Simulation summary

aqueous cleavage of the Si-O bond of Si(CH3)2(CH2OC(O)(C(CH3)(=CH2)))-OCH3 by OH⁻, associative pathway, 3 additional explicit waters, etchant concentration 1 mol/L by PBE0-D3(BJ)/SMD//B3LYP-D4 (remark: this method missed its lab check) => reactant-complex free energy at 25 °C, referenced to the free reactants 28.6 kJ mol⁻¹, free energy of the Si–O bond-forming transition state TS1 relative to the isolated reactants at 25 °C 60.7 kJ mol⁻¹, Gibbs free energy of the intermediate (adduct) relative to the separated reactants at 25 °C 52.5 kJ mol⁻¹, free energy of the second transition state (Si–O bond breaking) relative to the isolated reactants at 25 °C 54.0 kJ mol⁻¹, G(product complex) − G(separated reactants) at 25 °C -2.7 kJ mol⁻¹
GaAs (gallium(III) arsenide) (F4̄3m), substitutional Cd on the Ga sublattice at an anti-phase boundary on (110), with an in-plane translation away from the ideal structure, q = -1 by PBEsol on rescaled r2SCAN geometries (VASP) (remark: not checked against measurements; the reference site may not be converged) => ΔE_seg (site adjacent to the fault plane, nearest position, negative = segregation favored) 0.203 eV, E_seg at the most stable site near the fault, negative for binding -0.108 eV
non-crystalline In–Ga–Zn oxide with [In]:[Ga]:[Zn] = 1:3:6, hydroxyl's O at interstitial H (charge +1) by r2SCAN ΔSCF (remark: a learned potential made the glass; some sites aren't minima in HSE06; some sites include a lasting rearrangement of the glass) => 1σ of the O 1s CLS (N = 15 sites) 0.42 eV
isolated neutral He–Tl atom pair, lowest state found, classical two-body scattering using the repulsive portion of V(R), COM collision energy by scalar-relativistic MP2 (remark: not checked against measurements) => MTCS at 100 eV 1.93 Å², MTCS at 300 eV 0.983 Å², MTCS at 1000 eV 0.422 Å², MTCS at 3000 eV 0.168 Å²